Computed values

- Yb2HgO4 (space group #12): DFT (r2SCAN) theoretical E_gap 0.83 eV
- NaCeVO5 (space group #15): hybrid DFT (HSE06) theoretical E_gap 3.95 eV
- WMo3Se4S4 (space group #187): hybrid DFT (HSE06) theoretical E_gap 0.91 eV
- Rb2RaBr4 (space group #122): r2SCAN+rVV10 theoretical E_gap 4.81 eV
- Gd4SnSe3 (space group I4/mmm): hybrid DFT (HSE06) theoretical E_gap 0.00 eV
- Ca2(O2)Br3 (space group #12): hybrid DFT (HSE06) theoretical E_gap 3.16 eV
- ZnNiPt2O6 (space group Cmmm): hybrid DFT (HSE06) theoretical E_gap 2.55 eV
- NaTl3Mo2O8 (space group #164): hybrid DFT (HSE06) theoretical E_gap 4.41 eV